Computed values

At the rev-vdW-DF2 level, the reaction Ir(cod)Cp(g) + 13 (CH3)2NNH2(g) → Ir(s) + 13 CH3NCH2(g) + 13 HCN(g) + 43/2 H2(g) (cod: 1,5-cyclooctadiene) (remark: this method missed its lab check, putting depositions too far uphill) shows an electronic reaction energy of 23.70 eV, a reaction free energy with each gas at 1 bar (200 °C) of -6.16 eV, a reaction free energy with each gas at 1 bar (300 °C) of -11.07 eV and a reaction free energy with each gas at 1 bar (400 °C) of -16.05 eV. At the HSE06 on r2SCAN geometries level, an O atom (neighbours Ga at 1.84 Å (which has 3 O), Zn at 1.92 Å (4 O), Ga at 2.18 Å (5 O); 2.02 Å from the defect) at an O vacancy holding one H (charge 0; as H on metal; the missing O was bonded to 2 Ga and 1 Zn; nearest metals Zn at 1.8 Å, Ga at 1.8 Å, Ga at 2.4 Å, Ga at 3.0 Å and Ga at 3.3 Å) in a-Ga-Zn-O (cation ratio Ga:Zn = 2:1) (remark: a learned potential made the glass; this form is never the stable one in HSE06) shows a net s spin on the atom (in its PAW sphere) of 0.009 electrons and a net p spin on the atom (in its PAW sphere) of 0.115 electrons. According to r2SCAN-D4/SMD//B3LYP-D4, the aqueous cleavage of the Si-O bond of Si(CH2SiH3)(OH)2-OSiH3 (a cluster model of a low-k film or a silane's monolayer) by H3PO4 (microsolvated by 3 extra waters, 1 mol/L etchant, associative route) (remark: this method missed its lab check) has a Gibbs energy of the reactant complex relative to the separated reactants (25 °C) of 8.0 kJ/mol, a Gibbs energy of the first transition state relative to the separated reactants (Si-O forms, 25 °C) of 57.5 kJ/mol, a Gibbs energy of the first intermediate relative to the separated reactants (adduct, 25 °C) of 52.6 kJ/mol, a Gibbs energy of the second transition state relative to the separated reactants (H transfer, 25 °C) of 58.2 kJ/mol, a Gibbs energy of the second intermediate relative to the separated reactants (adduct, 25 °C) of 61.0 kJ/mol and a Gibbs energy of the third transition state relative to the separated reactants (Si-O breaks and 2 H transfers, 25 °C) of 73.7 kJ/mol. According to RPBE-D3//r2SCAN+rVV10, SiH₃(NiPr₂) on Si(111) terminated by one H atom per surface Si atom (associative (non-dissociative) adsorption at 0.87 nm⁻²) (remark: not checked against measurements) has an adsorption energy (negative if bound) of -0.39 eV. According to ωB97X-D3(BJ), the ligand-exchange pathway from MoCl₅ + SiH(CH₃)₃ to MoHCl₄ + SiCl(CH₃)₃ in the gas phase has a reaction entropy at 298 K and 1 bar of 12.5 J/(mol K) and a zero-point contribution to the reaction enthalpy of 0.0 kJ/mol. According to ωB97M-V//r2SCAN+rVV10, the reaction Ru(tmm)(CO)3 → Ru(tmm)(CO)2* + CO (Ru(tmm)(CO)3 = tricarbonyl(trimethylenemethane)ruthenium) at a full inhibitor layer of acetic acid (bound by AcOH + OH* → C2H3O2* + H2O; 3.4 per nm²) on a-SiO₂ (4.1 OH/nm²) (in-plane cell area 1.45 nm²) (remark: not checked against measurements; from a constrained structure, not a true saddle; one patch of a glass that a learned potential made; the constraint may raise the top; the slab has a lower form) has a transition-state energy (relative to the separated reactants) of 1.06 eV, an activation barrier (from the adsorbed state) of 1.72 eV and a shift of the transition-state energy by the inhibitor (inhibited less uninhibited surface, each at its best site) of 0.22 eV. According to r2SCAN+rVV10, the reaction O-H* + MoCl5 → O-MoCl4* + HCl at a full inhibitor layer of HCOOH (bound by HCOOH + OH* → CHO2* + H2O; 4.5 per nm²) on amorphous Al2O3 with 7.2 OH per nm² (1.11 nm² cell) (remark: an unconfirmed saddle; one patch of a glass that a learned potential made; other bonds change too; the slab has a lower form) has a reacting H-Cl distance at the transition state of 1.33 Å, a reacting Mo-O distance at the transition state of 1.90 Å, a reacting O-H distance at the transition state of 1.62 Å and a reacting Mo-Cl distance at the transition state of 3.90 Å. At the ωB97M-V without VV10//ωB97X-D3(BJ) level, gaseous BMe(NEt2) (name: (diethylamido)(methyl)boron) shows a dipole moment of 1.97 D. At the CCSD(T)//ωB97X-D3(BJ) level, the loss of NSi₂H₆ from SiH₃(NSi₂H₆) to give SiH₃ in the gas phase (remark: not checked against measurements) shows a bond dissociation energy at 0 K of 4.70 eV. According to LAK on r2SCAN geometries, a Ga atom (neighbours O at 1.86, 1.90, 1.95 and 1.99 Å; H at 1.72 Å; nearest metal Ga at 3.00 Å; 1.72 Å from the defect) at an O vacancy holding two H (charge +2; as one H on metal and a hydroxyl; the missing O was bonded to 2 In and 2 Ga; nearest metals Ga at 1.8 Å, In at 2.0 Å, Ga at 2.4 Å, In at 2.6 Å and In at 3.7 Å) in amorphous InGaZnO4 (cooled at 270 K/ps) (remark: such values missed their lab check; a learned potential made the glass) has a quadrupole coupling C_Q of ⁷¹Ga of 15.3 MHz and a field-gradient asymmetry η of 0.59. According to r2SCAN+rVV10, the etch step HCl(g) → Cl (on 1 Al and 2 Ni) + H (on 1 Al and 1 Ni) (HCl breaking its H-Cl bond) on clean NiAl(110) (0.92 nm² slab cell) has a Bader charge of the reacting Cl atom at the transition state of -0.48 e and a Bader charge of the reacting H atom at the transition state of 0.21 e. At the DFT-PBEsol level, Pd₅SnSi (#123) (r2SCAN-optimized geometry) shows a mean Fermi velocity of 7.01 ×10⁵ m/s. According to r2SCAN+rVV10, Mo(C₆H₆)₂(ads) on clean W(110) (associative (non-dissociative) adsorption at 0.88 nm⁻²) (remark: partly dissociated, with a bond stretched by over 18%) has a shortest bond from adsorbate Mo to surface W of 2.72 Å, a shortest bond from adsorbate C to surface W of 2.19 Å, a shortest bond from adsorbate H to surface W of 1.87 Å, a largest change in Mo-C bond length on adsorption of 1.400 Å, a largest change in C-H bond length on adsorption of 0.193 Å and a largest change in C-C bond length on adsorption of 0.079 Å. According to HSE06 on r2SCAN+rVV10 geometries, a free-standing (010) film of 8 cation layers cut from polar orthorhombic (Pca21) ZrO2 (polar axis c, with 2 × (O replaced by 2 F) on each face per 27 Å² cell) (remark: not checked against measurements) has a surface energy (mean of both faces, relative to the crystal and free HF and H2O at 0 K) of -1.1 J/m², an energy relative to the bulk monoclinic (P21/c) phase and free HF and H2O at 0 K of -165.7 meV per cation, an energy of the crystal that it was cut from relative to the bulk monoclinic (P21/c) phase of 62.7 meV per cation, an energy change from the bare film (per O replaced by 2 F, taking up HF and giving off H2O, negative if favorable) of -2.375 eV, a magnitude of the difference between its faces' vacuum levels of 0.00 eV and a change in ionisation energy from the bare film (from the bulk band edge, mean of both faces) of 0.30 eV. According to HSE06 on r2SCAN+rVV10 geometries, GaN in the layered hexagonal phase, with the layers constrained to be flat (epitaxially strained to the (0001) plane of the wurtzite phase at -2% biaxial strain) (remark: not checked against measurements) has a highest filled level relative to the wurtzite film's (aligned at the anions) of -0.20 eV and a lowest empty level relative to the wurtzite film's (aligned at the anions) of 0.22 eV. According to rev-vdW-DF2, SiCl₃* on Si-terminated TiSi₂(021) (C49 phase, cell with a < c < b) (remark: this method missed its lab check) has a formation energy (against HCl(g), SiH4(g) and H2(g)) of -3.22 eV. According to DD-RSH-CAM, interstitial Mo in GaAl7N8 (Cm) (an ordered alloy) (remark: a lower state may be missing; the guest may have taken a host atom's site; a further charge may be stable; this method missed its lab check) has a highest stable charge of 5 e. According to PBEsol + Landauer transport, Si at the (10-12)[1-210] symmetric tilt grain boundary in hcp Ru (substituting for Ru, 5.84 solute atoms per nm²) (remark: the same calculation in r2SCAN missed its lab check on pure metals' clean boundaries; may not be converged) has a specific resistance added to the clean boundary's of 0.019 fΩ m², a specific resistance of 0.563 fΩ m², a mean electron reflection probability of 49.4 % and a Landauer conductance per area of 0.8773 ×10¹⁵ S/m². According to ωB97M-V/SMD//B3LYP-D4, the Si(NH₂)-NH + H₃PO₄ reaction (aq, Si–N cleavage, corner site of the Si₄(NH)₆ cage model of silicon nitride, other corners bearing H) (1 M etchant, +3 explicit H2O, direct reaction, no adduct formed) (remark: this method missed its lab check) has an electronic energy of the reactant complex relative to the separated reactants of -78.5 kJ/mol, an electronic energy of the transition state relative to the separated reactants (Si-O forms and Si-N breaks) of -67.7 kJ/mol and an electronic energy of the product complex relative to the separated reactants of -218.1 kJ/mol. At the LAK on r2SCAN geometries level, an O atom (bonded to 3 In; 2.06 Å from the defect) at interstitial H (charge +1; as a hydroxyl; nearest metals Zn at 2.4 Å, In at 2.5 Å, Zn at 2.5 Å, In at 2.6 Å and In at 2.6 Å) in amorphous indium gallium zinc oxide with an atomic ratio of In:Ga:Zn = 4:2:3 (remark: such values missed their lab check; a learned potential made the glass) shows a quadrupole coupling C_Q of ¹⁷O of 4.95 MHz. At the HSE06 (relaxed in HSE06) + transition-state theory with r2SCAN prefactors level, O vacancy in amorphous In–Ga–Zn–O with a cation ratio In:Ga:Zn of 4:1:1 (realization no. 6 of the 174-atom cell) (remark: a learned potential made the glass; not checked against measurements; the highest saddle's energy is only estimated) shows a log10 of the defect's diffusivity in cm²/s (at 200 °C, Fermi level at the conduction band minimum, with trapping at charge 0) of -11.2, a log10 of the defect's diffusivity in cm²/s (at 300 °C, Fermi level at the conduction band minimum, with trapping at charge 0) of -9.5 and a log10 of the defect's diffusivity in cm²/s (at 400 °C, Fermi level at the conduction band minimum, with trapping at charge 0) of -8.4. At the scalar-relativistic r2SCAN level, an isolated pair of neutral K and Ag atoms (lowest electronic state found) shows a highest occupied orbital energy (2 Å apart) of -3.64 eV, a highest occupied orbital energy (2.2 Å apart) of -3.65 eV and a highest occupied orbital energy (2.4 Å apart) of -3.62 eV. At the ωB97X-D3(BJ) level, gaseous GeH2MeCl⁺ (doublet, cation of: chloro(methyl)germane) shows a zero-point energy of 1.396 eV, a lowest harmonic wavenumber of 118 cm-1 and a highest harmonic wavenumber of 3260 cm-1. At the PBEsol + Boltzmann transport with a constant mean free path level, Rh2As (Fm-3m) (r2SCAN structure) (remark: the same calculation in r2SCAN missed its lab check) shows an apparent carrier density from the size of the mean Hall coefficient at 295 K of 2.26 ×10²² cm⁻³ and a Hall mobility at 295 K per nm of mean free path of 2.67 cm²/(V s). At the RPBE//rev-vdW-DF2 level, the reaction MoO2Br2(g) + 3/2 Si2H6(g) → Mo(s) + SiBr2(g) + 2 SiO(g) + 9/2 H2(g) (remark: this method missed its lab check, putting depositions too far uphill) shows an electronic reaction energy of 3.28 eV, a reaction free energy with each gas at 1 bar (200 °C) of 0.07 eV, a reaction free energy with each gas at 1 bar (300 °C) of -0.54 eV and a reaction free energy with each gas at 1 bar (400 °C) of -1.15 eV. According to hybrid DFT (HSE06), orthorhombic Pca2_1 ZrO₂:Ce with Ce on 6.25% of cation sites and the dopants put into adjacent cation planes in turn, the planes normal to the polar phase's c axis (stress-free Zr₃₀Ce₂O₆₄ cell, monodomain, 1 = long axis, 3 = polarization direction with fluorite as the nonpolar reference) (remark: not checked against measurements) has a piezoelectric constant d33 of -1.8 pm/V, a piezoelectric constant d31 of -4.4 pm/V, a piezoelectric constant d32 of -2.6 pm/V, a piezoelectric constant d15 of -3.8 pm/V, a piezoelectric constant d24 of 7.5 pm/V and a piezoelectric constant d33,f of a clamped film (along c) of -3.82 pm/V. At the r2SCAN-D4//ωB97X-D3(BJ) level, electron-impact dissociative attachment of InH₂(NH₂) gas forming InH(NH₂) and H⁻ (remark: not checked against measurements) shows a thermochemical threshold energy at 0 K of 2.26 eV. At the binary-encounter-Bethe (BEB) theory on Hartree-Fock orbitals with an ωB97M-V threshold level, gaseous IrHCl (name: chlorohydridoiridium) (remark: not checked against measurements; Hartree-Fock's electronic state may differ from DFT's) shows an electron-impact ionization rate coefficient (Maxwellian electrons, kT = 2 eV) of 3.2e-16 m³/s, an electron-impact ionization rate coefficient (Maxwellian electrons, kT = 3 eV) of 2.5e-15 m³/s, an electron-impact ionization rate coefficient (Maxwellian electrons, kT = 5 eV) of 1.5e-14 m³/s and an electron-impact ionization rate coefficient (Maxwellian electrons, kT = 10 eV) of 7.5e-14 m³/s. According to ωB97M-V//ωB97X-D3(BJ), the gas-phase dissociation HfMeF3⁻ → HfMeF2 + F⁻ (remark: not checked against measurements) has a dissociation energy at 0 K of 3.87 eV. At the B2GP-PLYP-D3(BJ)//ωB97X-D3(BJ) level, the gas-phase dissociative electron attachment e⁻ + W(NtBu) → W + NtBu⁻ (remark: not checked against measurements; spin-contaminated; a ground state's spin is unsure) shows a thermochemical threshold energy at 0 K of 5.58 eV. According to DFT-PBEsol, aluminum-site hafnium (HfAl) in AlN (net charge +1 e) has a distance from Hf to N (the 3 nearest N) of 2.01 Å, a stretching force constant between Hf and N (the 3 nearest N) of 16.5 eV/Å², a distance from Hf to N (the 4th nearest N) of 2.04 Å and a stretching force constant between Hf and N (the 4th nearest N) of 13.5 eV/Å². At the PBEsol + non-self-consistent spin-orbit coupling on rescaled r2SCAN geometries level, IrAl (#221) (remark: not checked against measurements) shows a bulk ballistic conductance per area at 300 K (along [100]) of 0.326 ×10¹⁵ S/m².